When a single In adatom on θ-TaN(0001), with a full layer of NH in the places of the next N is calculated with transition-state theory on rev-vdW-DF2 (remark: the same calculation in r2SCAN+rVV10 missed its lab check on barriers; an idealized termination), the rate per path of hopping in the easiest direction (25 °C) is 4.2e+10 s⁻¹ and the rate per path of hopping in the easiest direction (100 °C) is 9.2e+10 s⁻¹.